{"compound": "argutite (GeO₂)", "system": "rhodium replacing germanium (Rh_Ge), charge +1, spin 1, about D2h symmetry, nucleus: Ge with 6 O at 1.85 to 1.91 Å, 2.93 Å from the atom with the most spin, mean of 2 alike", "method": "PBEsol on HSE06 geometries", "remark": "the isotropic part lacks core polarization", "isotropic ⁷³Ge hyperfine constant [MHz]": 3.68, "anisotropic ⁷³Ge hyperfine coupling constant b (A∥ = a + 2b) [MHz]": -0.04}
{"compound": "Ge", "system": "tantalum on a lattice site (Ta_Ge), at the measured lattice, charge -1, spin 1, about Td symmetry, nucleus: Ge with 4 Ge at 2.44 to 2.45 Å, 4.03 Å from the atom with the most spin, mean of 12 alike", "method": "HSE", "remark": "the isotropic part lacks core polarization", "isotropic ⁷³Ge hyperfine constant [MHz]": -10.9, "anisotropic ⁷³Ge hyperfine coupling constant b (A∥ = a + 2b) [MHz]": -0.29}
{"compound": "zinc-blende SiGe", "space_group": "F4̄3m", "system": "tin–hydrogen complex (Sn_Ge–Hᵢ), an ordered alloy, charge 0, spin 1/2, about C3v symmetry, nucleus: Ge with 4 Si at 2.40 Å, 4.04 Å from the atom with the most spin, mean of 3 alike", "method": "HSE", "remark": "this charge is never the stable one; sensitive to the k-mesh; rough, as it's sensitive to the k-mesh; the isotropic part lacks core polarization", "isotropic ⁷³Ge hyperfine constant [MHz]": -4.15, "anisotropic ⁷³Ge hyperfine coupling constant b (A∥ = a + 2b) [MHz]": -1.57}